Computed values

Within r2SCAN, θ-CuAl₂ with Mn substituted on Al sites at the (112)[11̄0] symmetric tilt grain boundary (solute at the Al site with the most free volume, 1 atom per 0.83 nm²) (remark: not checked against measurements) is found to have a bulk-to-segregation-site energy difference for the solute, substitutional in bulk CuAl₂ as reference (negative = exothermic segregation) of -0.15 eV.